Simulation summary

When IrNi₅ (10-10) in P-62m (7.5 Å thick film) is calculated with DFT-HSE06, the magnetic moment per atom is 0.93 μ_B/atom.

We ran DFT-PBEsol on Heusler FeCo₂In in Fm-3m and found that its magnetic moment per atom is 1.28 μ_B/atom.

When the (10-10) surface of Mn2Ge in P63/mmc (3.6 Å film) is calculated with DFT-PBEsol, the magnetic moment per atom is 1.91 μ_B/atom.

We ran DFT-HSE06 on FeIr₂Pd (11-20) in R3m (6.7 Å thick film) and found that its magnetic moment per atom is 0.84 μ_B/atom.

We ran MS-PBEl on Co₂Cu₂Ni in C2/m and found that its magnetic moment per atom is 0.85 μ_B/atom.

We ran optB88-vdW on CoPt₃ (11-20) in R-3m (4.1 Å thick film) and found that its magnetic moment per atom is 0.91 μ_B/atom.

When Ni3In in Pm-3m is calculated with DFT (LDA), the magnetic moment per atom is 0.16 μ_B/atom.

When the (10-10) surface of ScMnGe in P-62m (16.9 Å film) is calculated with DFT-HSE06, the magnetic moment per atom is 1.23 μ_B/atom.

We ran OFR2 on MnPd4Cu4 in I4/mmm and found that its magnetic moment per atom is 0.49 μ_B/atom.

When Nb₇Mn₆ in R-3m is calculated with r2SCAN+rVV10, the magnetic moment per atom is 0.83 μ_B/atom.

We ran DFT-PBEsol on CoCu₂Al (11-20) in R3m (7.8 Å thick film) and found that its magnetic moment per atom is 0.26 μ_B/atom.

When the (110) surface of NiGaO3 in R-3 (8.0 Å film) is calculated with DFT-HSE06, the magnetic moment per atom is 0.20 μ_B/atom.